Computed values

crystal  space group  functional  C33 [GPa]  C44 [GPa]  polarization-averaged intraband plasma energy [eV]  intraband plasma energy for polarisation parallel to the basal plane [eV]  c-axis Drude plasma frequency [eV]  bulk resistivity × MFP, directional mean [10⁻¹⁶ Ω m²]
ZrNiAl  P63/mmc  DFT-PBEsol  266.1  67.07  4.297  3.724  5.260  13.00
SrRh2Sn2  I4/mmm  DFT-PBEsol  126.3  38.98  3.832  3.335  4.670  21.07